Calculated properties

cubic Sc3AuN (Pm-3m), (310) surface; r2SCAN meta-GGA; surface energy γ 1.60 J/m2
orthorhombic Y2Si (Pnma), (201) surface; r2SCAN meta-GGA; surface energy γ 1.11 J/m2
BeSiP2 (I-42d), (110) surface; r2SCAN meta-GGA; surface energy γ 1.21 J/m2
monoclinic KNaMg3O4 (Cm), (100) surface; r2SCAN meta-GGA; surface energy γ 0.81 J/m2
monoclinic Pb4Sn11TaTe16 (Cm), (021) surface; r2SCAN+rVV10; surface energy γ 0.34 J/m2
tetragonal Nb6OsPd (I4/mmm), (312) surface; r2SCAN meta-GGA; surface energy γ 2.58 J/m2
monoclinic Ca3La4O9 (Cc), (101) surface; r2SCAN meta-GGA (remark: may be polar); surface energy γ 1.04 J/m2
double perovskite Sr2ErMoO6, (010) surface; r2SCAN meta-GGA; surface energy γ 1.16 J/m2
orthorhombic GaO (gallium monoxide) (Imm2), (121) surface; r2SCAN meta-GGA; surface energy γ 1.14 J/m2
olivine magnesium orthosilicate, (112) surface; r2SCAN meta-GGA; surface energy γ 1.53 J/m2
rhombohedral Sr2CuO2Cl (R-3m), (0001) surface; r2SCAN+rVV10 (remark: may be polar); surface energy γ 1.58 J/m2
orthorhombic ScZr2Sn (Cmcm), (001) surface; r2SCAN meta-GGA; surface energy γ 1.44 J/m2